DFT results

| compound | case | theory | remark | layer-averaged cation Bader charge (cation layer 7) [e] | layer-averaged cation Bader charge (cation layer 8) [e] |
|---|---|---|---|---|---|
| zero-bias junction of FE Hf₀.₅Zr₀.₅O₂(001) (Pca2_1) with Ti-terminated TiN(111) on both sides | 8 cation planes thick, ordered alloy, rock-salt TiN strained to fit the film, abrupt single-domain model, polarization counted from cubic fluorite, with Ru in place of the metal of the electrode's first plane at its top interface, polarized away from the top interface, planes counted from the interface that the polarization points away from | r²SCAN+rVV10 | not checked against measurements; the film became distorted at an interface | 2.54 | 1.97 |